Simulation summary

According to HISS, an In vacancy near the interface of Al2O3 on As-terminated In0.5Ga0.5As(001) (2.3 Å into the In0.5Ga0.5As from interface 2, the lower As-terminated (001) face of In0.5Ga0.5As against Al2O3, at a site bonded to 4 As) (remark: one site in one model; one charge is only metastable; the defect moves or rebonds away from this site; the same calculation in HSE06 missed its lab check) has a Fermi level position above the In0.5Ga0.5As VBM where the stable charge state changes between +1 and 0 of 1.06 eV and a Fermi level position above the In0.5Ga0.5As VBM where the stable charge state changes between 0 and -1 of 1.08 eV.